At the r2SCAN+rVV10 level, the band of the Si-O stretch of OH bonded to Si (mixed with the motion of the slab's own bonds; one mode per cell) at the reacting site after the step O-H* + SiMe3Cl → O-SiMe2Cl* + CH4 on amorphous SiO$_{2}$ with 4.1 OH/nm² (cell area 1.5 nm²) (remark: not checked against measurements; one small patch, and a learned potential made the glass; the product may have lower forms; less sure, as it couples to atoms that were held) shows an IR intensity per cell with the field normal to the surface of 51 km/mol.
According to PBEsol, orthorhombic antipolar Hf$_{0.5}$Zr$_{0.5}$O$_{2}$ (space group No. 61, Pbca) containing samarium on 12.5% of its cation sites and charge-balancing oxygen vacancies on 3.12% of its O sites (fully relaxed, single Hf$_{14}$Zr$_{14}$Sm$_{4}$O$_{62}$ SQS) (remark: not checked against measurements; the polar phase is strongly distorted) has an energy relative to the polar orthorhombic Pca2_1 phase of -0.3 meV per formula unit.
According to rev-vdW-DF2, an adlayer of CO on Si-terminated C49-TiSi2(021) (axes a < c < b) (1.36 nm² cell) (remark: not checked against measurements) has an E$_{ads}$ per adsorbate at 11.1 nm⁻² (average, negative = bound) of -0.86 eV and an E$_{ads}$ per adsorbate at 11.8 nm⁻² (average, negative = bound) of -0.80 eV.
According to r2SCAN+rVV10, TiO$_{2}$(110) (rutile, initially clean) following 1:2 O-to-Br exchange of 1.7 O/nm² (1.15 nm² surface cell) (remark: a rebuilt layer, which a real surface needn't reach; sensitive to the slab's thickness) has a Q$_{Bader}$ (mean) of added Br bound to 1 Ti of -0.45 e and an average Br-Ti distance for added Br with 1 bonded Ti neighbors of 2.362 Å.
At the r²SCAN level, a free-standing [111] NW (diameter 0.43 nm) of ruthenium silicide RuSi [Pm$\bar{3}$m] (6 atoms per unit cell, composition Ru$_{3}$Si$_{3}$) (remark: not checked against measurements; magnetic here, unlike the bulk, perhaps spuriously) shows a formation energy per atom relative to the parent bulk crystal at 0 K of 1.718 eV atom⁻¹ and a (E − E$_{bulk}$)/A at 0 K (A the nominal surface area) of 2.40 J/m^2.
At the RPBE on r2SCAN+rVV10 geometries level, a wurtzite-type AlN(0001) layer contacted on both sides by grounded TiN(110) electrodes (sharp-interface monodomain model, 8 cation planes, TiN (NaCl prototype, Fm-3m) strained to the film's in-plane cell) (remark: not checked against measurements; the electrode is strained by up to 6.0%) shows an internal electric field along the film normal (positive along the polarization) of -7.9 MV/cm.
According to HSE06+rVV10 on r2SCAN+rVV10 geometries, one silver atom on free-standing graphene with a double vacancy whose 4 edge atoms are replaced by nitrogen (remark: not checked against measurements; leaving the opening costs more) has a through-plane migration barrier across the sheet from the landing site of 0.38 eV and a through-sheet diffusion barrier from the deepest site of 0.30 eV.
At the r2SCAN+rVV10 with PBEsol's Born charges and ε∞ level, the 8-formula-unit SrZrO$_{3}$ perovskite supercell with 6 Ba substituted for Sr (constant-strain, single-domain values at 0 K for one stress-free quasirandom P21/m structure, pseudocubic axes ordered a ≤ b ≤ c) (remark: this method missed its lab check; its symmetry isn't settled) shows an orientationally averaged static dielectric constant of 46.3, an a-axis static dielectric constant of 48.7, a static dielectric tensor component ε$_{bb}$ of 49.0 and a static ε$_{r}$ along c of 41.1.